With r2SCANh, we obtain for CdGeN2 [I-42d] a computed E$_{g}$ (direct) of 1.905 eV.
Calculations on monoclinic Nb$_{2}$Ba$_{2}$O$_{7}$ [No. 12] with r²SCAN yield a formation enthalpy of -3.08 eV per atom.
With r²SCAN, we obtain for rhombohedral Pt$_{2}$NaTe$_{3}$ [No. 166] a minimum optical phonon frequency ω$_{min}$ at the Γ point (imaginary modes negative) of 51.07 1/cm.
Calculations on orthorhombic Ti$_{2}$HfZr$_{3}$Ge$_{2}$Si [No. 38] with LDA yield a D(E) averaged from about 0.4 eV below to about 0.4 eV above E$_{F}$ of 0.748 states/eV per atom.